First-principles data

B2GP-PLYP-D3(BJ)//ωB97X-D3(BJ) run on gas-phase dissociative ionization e⁻ + RhH(chd) → RhH + chd⁺ + 2 e⁻, chd: 1,3-cyclohexadiene (remark: not checked against measurements) finished: thermodynamic threshold (T = 0 K) = 10.48 eV